DFT results

GGA-PBEsol run on ScH2F in P4/mmm finished: effective mass of electrons = 0.94 m_e
GGA-PBEsol run on Ga2Al2P3As in Pm, +2.4% biaxial strain in the (100) plane finished: effective mass of electrons = 0.11 m_e
PBE+D3(BJ) run on monoclinic LuTaCl₈ in P2, no. 3 (remark: doubtful) finished: effective mass of electrons = 2.35 m_e
GGA-PBEsol run on tetragonal YSc₂AlN₄ in I4̄m2, no. 119, biaxial ε∥ = -1.5%, (001) plane (remark: doubtful: the gap is so narrow that the bands may be inverted) finished: effective mass of electrons = 0.16 m_e
PW91 run on ScGaAl2N4 in P3m1 finished: effective mass of electrons = 0.26 m_e
GGA-PBEsol run on orthorhombic KAgAlF₅ in Pmmm, no. 47, +2.25% shear, axes [001] and [100] finished: effective mass of electrons = 0.65 m_e
GGA-PBE run on rhombohedral InGaMgO₄ in R3m, no. 160 finished: effective mass of electrons = 0.23 m_e
r²SCAN run on Zn8S5Se3 in P3m1, -1% uniaxial strain along [1-100] finished: effective mass of electrons = 0.17 m_e
GGA-PBE run on tetragonal PZT 50/50 in P4mm, no. 99, -3% uniaxial deformation along [110] finished: effective mass of electrons = 0.93 m_e
GGA-PBEsol run on ilmenite cadmium metastannate in R3̄, no. 148, biaxial ε∥ = +4.5%, (112̄0) plane finished: effective mass of electrons = 0.15 m_e
GGA-PBEsol run on CuPt-ordered InGaP₂ in R3m, no. 160, +1.5% uniaxial deformation along [0001] finished: effective mass of electrons = 0.07 m_e [experiment: InGaP2 (partially ordered, R3m): electron mass = 0.08 m_e (film, from linear shift of interface free-electron to acceptor line in GaAs/InGaP2 heterostructure, magneto-photoluminescence)]
GGA-PBEsol run on BaCdSbF in P4/nmm (remark: doubtful: the gap is so narrow that the bands may be inverted) finished: effective mass of electrons = 0.19 m_e